{"compound": "lead bismuth niobate (PbBi2Nb2O9)", "space_group": "I4/mmm", "system": "(001) facet", "method": "band alignment in G0W0 (on r2SCAN's bands)", "G0W0 ionization potential [eV]": 5.74, "EA (G0W0, most stable surface) [eV]": 3.18}